First-principles data

We ran HSE06 on the (Fe_Ga–Li_i) defect complex in α-GaN (charge 0, spin 2, about Cs symmetry, nucleus: Ga with 4 N at 1.91 to 1.96 Å, 3.15 Å from the atom with the most spin, mean of 2 alike) (remark: the isotropic part lacks core polarization) and found that its ⁶⁹Ga A-tensor eigenvalue of least magnitude is 8.99 MHz, its middle principal value of A(⁶⁹Ga) by magnitude is 9.77 MHz and its principal value of A(⁶⁹Ga) with the greatest magnitude is 12.2 MHz.